Calculated properties

1. aqueous-phase conversion of [Mg(C6H5O7)(H2O)3]⁻ to [Mg(C6H5O7)(OH)(H2O)2]²⁻ with release of H⁺, ligand, in any protonation state: citrate: r2SCAN-D4/SMD//B3LYP-D4 with no outer waters and a literature proton hydration energy (remark: the same calculation in ωB97M-V/SMD missed its lab check; the method's mean absolute error on like measurements is 4.0 log units) acidity constant pK_a at 25 °C 14.9
2. alpha-quartz SiO2 (P3221), O-site S paired with Si-site Al, charge +3, C1 symmetry, local vibrational mode: the only one, mainly a stretch of O-S, in a phonon gap: r²SCAN (remark: its lab check passed, but had no case like this; the structure may be metastable in r2SCAN) vibrational isotope shift Δν in the harmonic approximation with the defect's S changed from ³²S to ³⁴S -7.1 1/cm, change in harmonic vibrational frequency on ¹⁸O labelling of one ¹⁶O lying 1.57 Å from the S of the defect -32.6 1/cm
3. wurtzite GaN (P63mc), Li on Ga's site next to P on N's site, charge +1, spin 1/2, about C1 symmetry, nucleus: Ga with 3 N at 1.92 to 1.95 Å and 1 P at 2.33 Å, 2.33 Å from the atom with the most spin, mean of 2 alike: r2SCAN on HSE06 geometries (remark: this charge is never the stable one) nuclear quadrupole coupling constant (NQCC) of gallium-69 23.3 MHz, atomic spin population (Voronoi partitioning) 0.027 electrons
4. layered hexagonal AlN, held flat, with Si substituted on 6.25% of cation sites and 2.08% of cation sites left vacant for charge compensation, film constrained in plane to the (0001) net of the wurtzite phase, equibiaxial strain +1%, alloy modeled by one Al44Si3N48 SQS: HSE06 on r2SCAN+rVV10 geometries (remark: not checked against measurements) valence-band edge referenced to that of the wurtzite film, with anion-site alignment 0.14 eV, anion-aligned CBM shift from the wurtzite film 0.79 eV
5. amorphous Ga2O3, Ga atom (bonded to 5 O; 2.44 Å from the defect) at an O vacancy holding two H (charge +2; as one H on metal and a hydroxyl; the missing O was bonded to 3 Ga; nearest metals Ga at 1.9 Å, Ga at 2.3 Å, Ga at 2.5 Å, Ga at 2.7 Å and Ga at 2.9 Å): r²SCAN (remark: such values missed their lab check; a learned potential made the glass) C_Q(⁷¹Ga) -5.6 MHz, ηQ 0.82
6. alpha-Al2O3, Al-site Mg paired with O-site C, charge -1, spin 1, about C1 symmetry, nucleus: Mg with 5 O at 1.93 to 2.17 Å and 1 C at 2.20 Å, part of the defect, 2.2 Å from the atom with the most spin: DD-PBE0 on HSE06 geometries (remark: the isotropic part lacks core polarization) ²⁵Mg Fermi contact term a_iso -6.49 MHz, axial component b of the ²⁵Mg hyperfine tensor (A∥ = A_iso + 2b) -1.32 MHz
7. SiH3OC(CH3)(CHC(CH3)(O)) on the (100) surface of iridium: detailed balance with unit sticking on rev-vdW-DF2 (remark: this method missed its lab check on binding energies; a lower, chelated state may have been missed) desorption rate constant at 200 °C, log10(k/s⁻¹) -2.5, desorption rate constant at 300 °C, log10(k/s⁻¹) 1.3, desorption rate constant at 400 °C, log10(k/s⁻¹) 4.0
8. monoclinic ZrO2 (P21/c), Zr-site Ti paired with Zr-site Mg, charge -1, spin 1/2, about C1 symmetry, nucleus: O with 2 Zr at 2.01 to 2.04 Å and 1 Mg at 2.10 Å, 2.71 Å from the atom with the most spin: DD-PBE0 on HSE06 geometries (remark: this charge is never the stable one) a_iso(¹⁷O) -6.88 MHz, ¹⁷O dipolar hyperfine coupling T (A∥ = a_iso + 2T) -7.70 MHz, quadrupolar coupling constant χ of oxygen-17 1.12 MHz, atomic spin population (Voronoi partitioning) 0.044 electrons
9. amorphous SiO2 between Mo(110) electrodes with 1.8 more O per nm², O atom (bonded to 1 B at 1.39 Å, 1 Si at 1.64 Å and 1 Mo at 2.38 Å; bonded to the added B; 2.3 Å into the amorphous SiO2 from the electrode's outer plane) at interstitial B (1.7 Å into the amorphous SiO2 from the electrode's outer plane) in a stack: r²SCAN (remark: one small model of the interface; the stack has a lower, rebuilt form; includes a wider rearrangement of the stack) O Bader charge (ground state) -1.68 e, screening charge (electrons gained) on the core-hole atom in bands within roughly 1 eV of EF -0.03
10. β-Ga2O3 (C2/m) with substitutional Pb_Ga at a concentration of 3.2×10²¹ cm⁻³ (8.33% of Ga sites), charge-neutral periodic doping, site bonded to 6 oxygen atoms, cell fixed to the undoped r2SCAN lattice, dopant site symmetry m, no spin-orbit interaction: r²SCAN (remark: not checked against measurements; its carriers are neither clearly free nor bound; the conduction band edge is ill-defined) shift ΔE of the lowest CBM-derived majority-spin level upon doping -1.374 eV, spectral weight of the lowest CBM-derived majority-spin level 58 %, change in energy on doping of the second-lowest component of the split majority-spin conduction band edge 1.059 eV, spectral weight of the second-lowest CBM-derived level (majority spin) 39 %
11. cubic beryllium telluride (BeTe) (F-43m), cleavage fracture on (111) planes, complementary Be- and Te-terminated surfaces, initial interplanar distance 2.45 Å at the cleavage plane: r²SCAN unrelaxed E_sep (opening δ = 1.05 Å) 1.137 J m-2, unrelaxed E_sep (opening δ = 1.4 Å) 1.522 J m-2, unrelaxed E_sep (opening δ = 1.9 Å) 1.953 J m-2, unrelaxed E_sep (opening δ = 2.6 Å) 2.275 J m-2, unrelaxed E_sep (opening δ = 3.6 Å) 2.431 J m-2
12. cadmium telluride (CdTe), Cd-site Ba: r2SCAN+rVV10 net atomic charge of Ba from Bader analysis, defect charge state 0 1.36 e
13. H-Ge(110) surface with each top Ge atom singly terminated, etch step (*Ge)(*GeH)2Ge• + CCl4(g) → (*Ge)(*GeH)2GeCl + CCl3(g) (the dangling bond taking Cl from CCl4), 1.36 nm² supercell: HSE06-D3(BJ)//r2SCAN+rVV10 (remark: its k-points omit Γ, so the gap may be too wide) lowest unoccupied eigenvalue of the reacted slab, referenced to the vacuum level, with no gas-phase products present -2.91 eV
14. the reactant complex of the gas-phase oxidative addition RhH(CO)3 + CH3CH2I → RhH(C2H5)I(CO)3, singlet: r2SCAN-D4//ωB97X-D3(BJ) (remark: not checked against measurements) H − H(separated reactants) at 298 K -41.8 kJ mol⁻¹
15. free-standing (111) slab of polar orthorhombic (Pca21) HfO2 with 6 cation layers, polar axis c, with 1 × (OH⁻ added on the positive face and H⁺ added on the negative face), doped with 2 N for O and 1 O vacancy per 45 Å² cell, dopants in the middle layers: one-shot HSE06 on r2SCAN+rVV10 orbitals and geometries (remark: not checked against measurements; the doped film is only metastable) energy of solution of nitrogen from NH3, releasing H2O 3.006 eV per N
16. Ru(MeCp)2 adsorbed on Ru(0001) precovered with 7.5 CO per nm², 1.59 nm² cell: r2SCAN+rVV10//rev-vdW-DF2 (remark: the same calculation in rev-vdW-DF2 missed its lab check on clean surfaces) adsorption energy ΔE_ads (exothermic negative) -2.01 eV, coverage-induced change in adsorption energy from the clean surface (positive if weaker) -0.37 eV